r²SCAN+rVV10 predicts that the (010) surface of Ni3AgSn3 (Cm) (10.2 Å film) has an E_vac − E_F of 4.58 eV.

BEEF-vdW gives the (001) surface of LaAuZn2 (Cmcm) (13.5 Å film) an E_vac − E_F of 4.04 eV.

HSE06 hybrid DFT predicts that the (100) facet of tetragonal PdFeOTe (No. 129) (5.8 Å thick film) has an E_vac − E_F of 4.60 eV.

r2SCAN meta-GGA predicts that the (11-20) facet of trigonal Ni3Ga2Al (No. 164) (8.1 Å thick film) has an E_vac − E_F of 4.84 eV.